Simulation summary

PuPd₅ (space group #65)
functional: r2SCAN
magnetisation: 0.50 T
spin polarisation at Fermi level: 67 %

NiPd5Al2 (space group Pbam)
functional: r2SCAN
magnetisation: 0.12 T
spin polarisation at Fermi level: -55 %